Crystal, Space group, Case, Functional, Remark, Result, expt.
CaPbTi2O6, "Pmm2, orthorhombic", -, BLYP, doubtful: it relaxed to a cell whose proportions differ from the given one's by over 8%, volume per atom 14.2 A^3/atom, -
GaAl2N2As, "P21, monoclinic", "(100) surface, film 10.3 angstroms in thickness", HSE06@PBE, -, electron affinity χ 3.61 eV, -
Al2Se3, "Cc, monoclinic", "(010) surface, film 13.4 angstroms in thickness", r2SCAN, -, electron affinity χ 3.90 eV, -
TaSiC2, "P3m1, trigonal", "vanadium dopant on a Ta site (site 1 of 3), 16.7% V-doped", PBE, -, lattice parameter a 3.199 angstrom; lattice parameter c 16.44 angstrom; mean dopant-site bond length (CN = 4) 1.972 angstrom; change in cell volume per atom -1.910 %, -
InTe, "P63/mmc, hexagonal", "ultrathin sheet, 3L", LDA, -, electron affinity χ 4.41 eV, -
WMoSe4, P-3m1, "neutral W interstitial, 36-atom cell, from the pure elements", MACE-MPA-0 (machine-learned potential), doubtful: it includes the strain energy of another functional's geometry, formation enthalpy 4.42 eV, -
delafossite PdCoO2, "R-3m, rhombohedral", "(11-20) surface, film 5.7 angstroms in thickness", PBE, -, average nearest-neighbour interatomic distance 1.892 angstrom; film thickness measured between the outermost atomic centers 4.257 angstrom; smallest interatomic separation 1.842 angstrom, -
ordered In0.5Ga0.5S0.5Se0.5, "P-6m2, hexagonal", "neutral S monovacancy, 32-atom supercell, referenced to the pure elements", PBE+D3, doubtful: it includes the strain energy of another functional's geometry, formation enthalpy 2.19 eV, -
Sc2TiSiO7, "Cm, monoclinic", "(010) surface, film 13.0 angstroms in thickness", HSE06, -, VBM depth below vacuum 7.34 eV, -
CdSnPAs, "R3m, rhombohedral", -, optB88-vdW, -, E_form -0.01 eV/atom, -
C40 TaSi2, P6222, "(0001) surface, 8.8 Å film", r2SCAN+SOC, -, work function Φ 4.22 eV, TaSi2 (P6222): work function = 4.71 eV (298 K)
Sn3CuO4, "P4mm, tetragonal", "Al dopant on a Cu site, 1/4 substitution", r2SCAN, -, N(E) within ~0.4 eV of E_F 0.137 states/eV per atom, -